Simulation summary

At the r²SCAN level, Ce2SbS5Br [P21/c] shows a volume of 24 Å³ per atom. At the r2SCAN+rVV10 level, BeHI [Cmc21] shows a H 1s orbital occupancy per atom of 1.1, a normalized first moment of the occupied H 1s projected density of states about the VBM of -4.24 eV, an I 5p orbital occupancy per atom of 5.1 and a normalized first moment of the occupied I 5p projected density of states about the VBM of -1.58 eV. According to r²SCAN, Pd$_{2}$Rh$_{3}$V$_{3}$ [Pmmm] has a ħω_p of 3.31 eV, an RMS Fermi velocity of 2.76 ×10⁵ m/s, a ρ$_{0}$ × λ of 13.7 ×10⁻¹⁶ Ω m², a minimum unscreened plasma frequency of 2.91 eV, a max. plasma freq. of 3.52 eV and a product of resistivity and electron mean free path along the most favourable axis of 12.3 ×10⁻¹⁶ Ω m². At the r2SCAN+rVV10 level, C5H9NO4 [Ibam] shows a ΔE$_{f}$ of -0.6 eV atom⁻¹. According to r²SCAN, SnPt$_{6}$Fe [P4/mmm] has a ΔE$_{f}$ of -0.3 eV atom⁻¹. According to r2SCAN+rVV10, InZnTlCl$_{6}$ [P312] has an in-plane (ab) electron effective mass of 2.1 mₑ and an electron mass parallel to the c-axis of 1.1 mₑ. According to r2SCAN+rVV10, PbSbSe2F [P4/nmm] has an energy above the convex hull of 6 meV/atom, a cohesive energy per atom of 3.49 eV atom⁻¹, a D$_{calc}$ of 7.08 g/cm³ and an E$_{form}$ (SOC) of -0.984 eV atom⁻¹. According to r2SCAN+rVV10 shifted to the HSE06 gap, In$_{2}$BaP$_{2}$ [R-3m] has a n$_{o}$(589 nm) of 3.85 and a RI at 589 nm (along c) of 4.35. According to r2SCAN+U, MoGdO$_{4}$ [I4$_{1}$/amd] has a spacing between the uppermost valence band and the next one of like spin of 0.22 eV. According to r²SCAN, Ga$_{2}$In$_{3}$Mg$_{2}$ [P-1] has an ε″ (interband, 0.5 eV) of 106, an ε″ (interband, 0.75 eV) of 82, an ε″ (interband, 1 eV) of 69, an ε″ (interband, 1.25 eV) of 58, an ε″ (interband, 1.5 eV) of 50 and an ε″ (interband, 2 eV) of 31. According to r²SCAN, Al$_{8}$Ir$_{2}$Ge [C2/m] has a bare conduction-electron plasma energy E$_{p}$ of 4.18 eV, a minimum principal-axis bare plasma energy ħω_p,min of 3.78 eV, an energy of the lowest-lying plasmon of 18.55 eV, a solar absorptivity of the opaque material of 45 %, a VLT (10 nm film) of 14 % and a hyperbolic window width of 0.00 eV. At the r2SCAN+rVV10 level, BaCa2ZnSe4 [Cmcm] shows a Pugh's ratio B/G of 1.87, a longitudinal sound velocity of 4.24 km s⁻¹, a S-wave velocity V$_{S}$ of 2.37 km s⁻¹, a Debye velocity of 2.64 km s⁻¹, a Θ$_{D}$ of 262 K and a minimum lattice thermal conductivity of 0.56 W/(m K). At the r2SCAN + SOC level, Cu$_{2}$Ni$_{15}$Y$_{2}$ [R-3m] shows a magnetocrystalline anisotropy constant of 0.87 MJ/m³, an anisotropy energy E$_{ani}$ of 0.084 meV per magnetic atom, a magnetocrystalline anisotropy field μ₀H_A of 6.2 T, a magnetic hardness parameter of 2.99, an upper bound on (BH)_max of 24 kJ/m³ and a spin magnetization μ₀M of 0.35 T. According to r2SCAN+rVV10, YTe2 [P4/nmm] has a density of states at the Fermi level of 0.16 per eV per atom. According to r²SCAN, LaSiF$_{7}$ [P2$_{1}$/c] has a volume of 14 Å³ per atom. According to r²SCAN, NiFe [I4$_{1}$/amd] has a CIE L* of 84, an a* coordinate in CIELAB color space of 0.00, a b* of 5 and a CIELAB chroma C* of 5. According to r2SCAN+rVV10, BiTe$_{2}$Br$_{4}$ [P-1] has an electron effective mass for density of states calculations of 2.6 mₑ, an effective density of states in the conduction band at 300 K of 1e+20 cm⁻³, an energy distance from the lowest conduction band to the next of 0.99 eV, a hole effective mass m$_{p}$* of 4.1 mₑ, a hole DOS effective mass of 6.8 mₑ and an effective density of states in the valence band at 300 K of 4.5e+20 cm⁻³. According to r2SCAN+rVV10, NaTlReCl6 [P-31c] has an unsigned on-site spin magnetic moment (Re, w/ SOC) of 1.77 μB. According to r2SCAN+rVV10, AuAgCs$_{4}$Sb$_{2}$ [C2/m] has a ΔE$_{f}$ of -0.6 eV atom⁻¹. At the r2SCAN+rVV10 level, Bi$_{2}$PdSr$_{2}$ [C2/m] shows a Fermi-level DOS projected onto Sr 4d orbitals (per eV per Sr atom) of 0.38, a Fermi-level DOS projected onto Pd 4d orbitals (per eV per Pd atom) of 0.30, a Fermi-level DOS projected onto Bi 6s orbitals (per eV per Bi atom) of 0.041 and a Fermi-level DOS projected onto Bi 6p orbitals (per eV per Bi atom) of 0.74. At the r2SCAN+rVV10 level, ZnSrBaSe$_{3}$ [Pnma] shows a calculated E$_{g}$ of 2.2 eV. According to r2SCAN+rVV10, CaO$_{4}$ [P2/m] has a spacing between the uppermost valence band and the next one of like spin of 0.00 eV. According to r²SCAN, IrRhScY [F-43m] has a position of the reflectivity dip of 430 nm and a reflectance at the dip minimum of 29 %. At the r²SCAN level, PtNi [P2/m] shows a Ni 3d orbital occupancy per atom of 8.7, a centroid of the occupied Ni 3d PDOS (E$_{F}$ = 0) of -2.36 eV, a Pt 5d orbital occupancy per atom of 9.0 and a centroid of the occupied Pt 5d PDOS (E$_{F}$ = 0) of -3.74 eV.